First-principles data

crystal, space group, case, functional, result
hexagonal KMgSb, P6₃mc, "(101̄0) slab, 4.2 Å film", PBE+D3(BJ), VBM depth below vacuum 3.47 eV
trigonal CdZnSeTe, P3m1, "(112̄0) slab, 8.7 Å film", DFT (PBE), γ_surf 0.08 J m⁻²
cubic Hf₄CN₃, Pm3̄m, -, SCAN, volume per atom 11.6 Å3/atom
MnCo, P-6m2, "(11-20) surface, 6.1 Å film", SevenNet-0 (machine-learned potential), γ_surf 2.20 J m⁻²
orthorhombic Bi₂SO₅, Aem2, "neutral V(Bi) (5-fold site), 32-atom cell", PBE+D3(BJ), mean outward relaxation of the nearest neighbours around the defect 0.109 angstrom; maximum host-atom displacement 0.587 angstrom
rhombohedral Cs₂TiCl₃Br₃, R3m, -, DFT (PBEsol), wavenumber of the lowest-lying optical phonon at the Brillouin zone centre (negative if imaginary) 39.05 cm-1
Sn2Pb2P2BrCl, P2/m, -, DFT-LDA, maximum zone-centre phonon frequency ω_max of the modelled cell 263.3 cm-1
tetragonal ordered Mg₀.₂Cd₀.₈Se, I4̄m2, "(100) slab, 4.3 Å film", DFT (PBEsol), VBM depth below vacuum 5.80 eV
trigonal ordered InSe₀.₅S₀.₅, P3̄m1, "atomically thin sheet, 2 layers", PBE+D3, theoretical lowest direct bandgap 1.250 eV
tetragonal ordered Hf₀.₅Ti₀.₅N, P4/mmm, "(110) slab, 6.5 Å film", DFT-LDA, work function φ 2.75 eV
rhombohedral ordered Ga₀.₆Al₀.₄As, R3m, -, DFT (PBEsol), lattice constant a 4.009 angstrom; unit-cell parameter c 49.01 angstrom
trigonal TiW₃Al₂C₂, P3m1, "(112̄0) slab, 7.5 Å film", DFT (PBEsol), γ_surf 2.83 J m⁻²